First-principles data

4H-SiC (P63mc), Si-site vanadium complexed with a F interstitial defect, 4H host, defect of charge +2 at the Si site having 4 C atoms between 1.88 and 1.89 Å away; r2SCAN (remark: such values missed their lab check); initial-state Si 2p binding-energy shift from the perfect crystal (one atom 3.2 Å from the defect's centre, the higher in value of 2 sorts there) 1.05 eV; initial-state Si 2p binding-energy shift from the perfect crystal (mean over 3 atoms 3.3 Å from the defect's centre) 0.58 eV; initial-state C 1s binding-energy shift from the perfect crystal (one atom 3.6 Å from the defect's centre) 0.78 eV; initial-state Si 2p binding-energy shift from the perfect crystal (one atom 5.0 Å from the defect's centre) 1.13 eV